DFT results

| Crystal | Symmetry | Functional | Calculated least direct gap [eV] | Calculated band gap with spin-orbit coupling [eV] |
|---|---|---|---|---|
| PbCo2(HPO3)3 | No. 8 | HSE06 | 4.62 | 4.48 |